DFT results

When gaseous La(SiH3)Cl2 (name: dichloro(silyl)lanthanum) is calculated with binary-encounter-Bethe (BEB) theory on Hartree-Fock orbitals with an ωB97M-V threshold (remark: not checked against measurements; Hartree-Fock's electronic state may differ from DFT's), the Maxwellian electron-impact ionization rate coefficient at Te = 2 eV is 7e-16 m³/s, the Maxwellian electron-impact ionization rate coefficient at Te = 3 eV is 4.9e-15 m³/s, the Maxwellian electron-impact ionization rate coefficient at Te = 5 eV is 2.9e-14 m³/s and the Maxwellian electron-impact ionization rate coefficient at Te = 10 eV is 1.3e-13 m³/s. When gaseous TiH (name: titanium monohydride) is calculated with binary-encounter-Bethe (BEB) theory on Hartree-Fock orbitals with an ωB97M-V threshold (remark: not checked against measurements; Hartree-Fock's electronic state may differ from DFT's), the Maxwellian electron-impact ionization rate coefficient at Te = 2 eV is 1.3e-15 m³/s, the Maxwellian electron-impact ionization rate coefficient at Te = 3 eV is 5.5e-15 m³/s, the Maxwellian electron-impact ionization rate coefficient at Te = 5 eV is 2e-14 m³/s and the Maxwellian electron-impact ionization rate coefficient at Te = 10 eV is 6.5e-14 m³/s.